DFT results

oxygen vacancy near the a-Al<sub>2</sub>O<sub>3</sub>/a-SiO<sub>2</sub> interface, interface 1, depth 4.7 Å into a-SiO<sub>2</sub>, 2 silicon neighbors | TASK (remark: one site in one model; the same calculation in HSE06 missed its lab check) | transition level above valence band of amorphous Al2O3 (+2/0) 1.42 eV